Cd3Zn3SeTe5 [P3m1, trigonal]
functional: PBEsol
elastic constant C33: 89.45 GPa
elastic constant C44: 14.04 GPa
Poisson's ratio (Hill average): 0.336
longitudinal speed of sound in a polycrystal: 3.436 km/s
transverse speed of sound in a polycrystal: 1.710 km/s
elastic Debye temperature: 183.8 K

CdLu2SiO6 [R-3, rhombohedral]
functional: PBEsol
elastic constant C33: 202.8 GPa
elastic constant C44: 43.88 GPa
Poisson's ratio (Hill average): 0.330
longitudinal speed of sound in a polycrystal: 5.063 km/s
transverse speed of sound in a polycrystal: 2.553 km/s
elastic Debye temperature: 378.1 K

gold(III) phosphate [I-4, tetragonal]
functional: PBEsol
elastic constant C33: 62.65 GPa
elastic constant C44: 30.68 GPa
Poisson's ratio (Hill average): 0.203
longitudinal speed of sound in a polycrystal: 4.322 km/s
transverse speed of sound in a polycrystal: 2.637 km/s
elastic Debye temperature: 373.6 K

TiCr5Ga2 [P-4m2, tetragonal]
functional: PBEsol
elastic constant C33: 347.6 GPa
elastic constant C44: 73.89 GPa
Poisson's ratio (Hill average): 0.309
longitudinal speed of sound in a polycrystal: 6.662 km/s
transverse speed of sound in a polycrystal: 3.501 km/s
elastic Debye temperature: 506.0 K

MgYLa2O [P4/mmm, tetragonal]
functional: PBEsol
elastic constant C33: 117.2 GPa
elastic constant C44: 39.61 GPa
Drude plasma energy (mean over directions): 4.242 eV
Drude plasma energy (in the basal plane): 4.302 eV
Drude plasma energy (along c): 4.119 eV
resistivity times mean free path, ρλ (mean over directions): 12.31 10⁻¹⁶ Ω m²

Sc2NbB6 [P6/mmm]
functional: PBEsol
elastic constant C33: 431.3 GPa
elastic constant C44: 251.4 GPa
Poisson's ratio (Hill average): 0.118
longitudinal speed of sound in a polycrystal: 10.74 km/s
transverse speed of sound in a polycrystal: 7.068 km/s
elastic Debye temperature: 1091 K

Sr3PtO4 [I4/mmm, tetragonal]
functional: PBEsol
elastic constant C33: 141.7 GPa
elastic constant C44: 8.28 GPa
Poisson's ratio (Hill average): 0.332

NaGeAs [P63mc]
functional: PBEsol
elastic constant C33: 50.81 GPa
elastic constant C44: 15.82 GPa
Poisson's ratio (Hill average): 0.238
longitudinal speed of sound in a polycrystal: 4.110 km/s
transverse speed of sound in a polycrystal: 2.411 km/s
elastic Debye temperature: 278.4 K

RhCuAl2 [P63mc]
functional: PBEsol
elastic constant C33: 217.5 GPa
elastic constant C44: 42.17 GPa
Poisson's ratio (Hill average): 0.329
longitudinal speed of sound in a polycrystal: 5.906 km/s
transverse speed of sound in a polycrystal: 2.979 km/s
elastic Debye temperature: 411.1 K

Hf2Ti3Mn [R-3m, rhombohedral]
functional: HSE06
elastic constant C33: 218.7 GPa
elastic constant C44: 39.25 GPa
Poisson's ratio (Hill average): 0.318
longitudinal speed of sound in a polycrystal: 4.779 km/s
transverse speed of sound in a polycrystal: 2.468 km/s
elastic Debye temperature: 317.6 K

Y3PdAg2 [P4/mmm]
functional: HSE06
elastic constant C33: 92.45 GPa
elastic constant C44: 26.53 GPa
Poisson's ratio (Hill average): 0.355
longitudinal speed of sound in a polycrystal: 3.850 km/s
transverse speed of sound in a polycrystal: 1.824 km/s
elastic Debye temperature: 213.8 K

KNa4F5 [R-3m, rhombohedral]
functional: PBEsol
elastic constant C33: 77.94 GPa
elastic constant C44: 31.99 GPa
Poisson's ratio (Hill average): 0.243
longitudinal speed of sound in a polycrystal: 5.386 km/s
transverse speed of sound in a polycrystal: 3.138 km/s
elastic Debye temperature: 434.8 K